Computed values

AlB2-type VB2 in P6/mmm was studied in PBE, where its lowest zone-center optical phonon frequency (negative if imaginary) equals 467.4 cm-1.

wurtzite SiC (+1.6% biaxial strain in (0001), no Poisson relaxation) was studied in PBEsol, where its calculated band gap E_g equals 2.26 eV. As measured, unstrained SiC (2H, P63mc) has a band gap of 3.33 eV (indirect, exciton gap).